With DFT-PBEsol, we obtain for PdCuTe2Se2 (space group P2/m) ((1,1) superlattice) a DOS near EF (about ±0.4 eV) of 0.520 states/eV per atom, a Hill-averaged shear modulus GH of 27.86 GPa, a Young's modulus (Voigt–Reuss–Hill average) of 74.80 GPa, a frequency of the highest optical mode at Γ in the computed cell of 212.0 cm-1, a Poisson's ratio νH in the Hill approximation of 0.342 and a longitudinal sound velocity vl (polycrystalline) of 3.894 km/s. With DFT-r2SCAN, we obtain for AuAl (space group P2_1/m) a unit cell dimension a of 6.363 angstrom, a cell parameter along the b axis of 3.358 angstrom, a c-axis lattice parameter of 6.410 angstrom, a calculated density of 10.87 g/cm^3, an average nearest-neighbor distance of 2.600 angstrom and a conventional-cell β of 92.69 deg. Experiment gives it a density of 10.7 g/cm³ (monoclinic B31).